r2SCAN+D3(BJ) gives aluminum sulfide [C2/m, no. 12] a lowest zone-center optical phonon frequency (negative if imaginary) of 72.60 cm^-1.

WC gives K2NiF4-type dicalcium silicate (+2.4% uniaxial strain along [110]) a computed E_gap of 4.29 eV.

PBEsol+D3(BJ) predicts that AuAlS2 [P63/mmc, no. 194] has a lowest zone-center optical phonon frequency (negative if imaginary) of 26.68 cm^-1, a mean electronic dielectric constant ε∞ of 8.454, a direction-averaged n(0) of 2.908 and a refractive index difference ne − no of 0.325.

r2SCAN+SOC gives Cu2Ga2STe3 [C2, no. 5] a computed E_gap of 0.68 eV.